Computed values

1. Si3Ni2 in I4/mmm: GGA-PBEsol bulk elastic modulus 158 GPa
2. AlIn2Sb3 in #156: r²SCAN (remark: without LO-TO splitting) maximum zone-center phonon frequency (no LO-TO splitting) 317 cm^-1